Computed values

With MACE-MPA-0 (machine-learned potential), we obtain for NiBi₂ (Pa3̄) an incompressibility of 61 GPa. With PET-OMat-S (machine-learned potential), we obtain for CoC (Fm-3m) an incompressibility of 325 GPa.